[PBEsol] monoclinic Al2Ni3Ti3 in Pm, #6, uniaxial strain ε = +1% along [001]: lattice constant a = 5.048 Å, lattice constant b = 4.156 Å, lattice constant c = 5.354 Å, density = 5.814 g/cm³, mean distance to the nearest neighbour = 2.495 Å, shortest distance from Ti to its first shell of neighbours = 2.476 Å